Simulation summary

Within TASK, H_i near Al2O3/In-terminated InAs(001) (0.1 Å into the amorphous Al2O3 from interface 2, the lower cation-terminated (001) face of InAs against Al2O3, bonded to 1 O at charge +1, bonded to 1 O at charge -1) (remark: one site in one model; shallow levels aren't counted; includes a wider rearrangement of the stack) is found to have an equilibrium defect charge state across the full band gap of InAs of 1 e.